DFT results

In₃Ga₆As₈Te [Cm, monoclinic], near pair by r²SCAN (remark: doubtful) -> E(pair) − E(isolated defects) 0.313 eV
Sn₂BiSbSe₆ [R3, rhombohedral] by EV93 (remark: doubtful: the gap is so narrow that the bands may be inverted) -> electron band mass 0.11 m_0
HfI4 [P-1], neutral Hf vacancy, 30-atom cell, Hf-rich by MS0 (remark: doubtful: it includes the strain energy of another functional's geometry) -> E_f 5.70 eV
intermetallic Co₅InRhNi [Pm, monoclinic] by SOGGA -> total magnetic moment per atom 1.12 μ_B/atom
(100) intermetallic Cu₂Zn₃ surface [Fdd2, orthorhombic], 8.7 Å thick film by PBEsol -> surface formation energy 1.14 J/m2
wolframite-type nickel molybdate by AM05 -> calculated electronic gap between occupied and empty levels 0.184 eV
intermetallic Ca₂La₂Ru [P2/m, monoclinic] by PBEsol -> N(E) within ~0.4 eV of E_F 0.961 states/eV per atom
LaCu₂BiO₂Te₂ [P4mm, tetragonal], neutral antisite Te on the Cu sublattice, supercell of 32 atoms by HSE06 -> calculated electronic gap between occupied and empty levels 0.000 eV